single Au adatom on Au(111) with 3% in-plane biaxial tension
functional: r2SCAN+rVV10
nearest-neighbour distance to Au at the preferred adsorption site: 2.66 angstrom
adsorption height at the most stable site, measured from the clean surface's topmost atom: 1.81 angstrom
Bader charge in the ground-state adsorption site: -0.11 e
unsigned Hirshfeld spin moment of the adatom in its ground-state adsorption site: 0.00 Bohr magnetons
energy cost of moving from the fcc to the hcp hollow: 0.080 eV